First-principles data

1. CdZn3Se4 (cadmium zinc selenide) (space group Pmm2, #25), (100) plane strained biaxially by +3.6%, remaining dimensions unchanged: DFT (PBE) electron band mass 0.06 m_e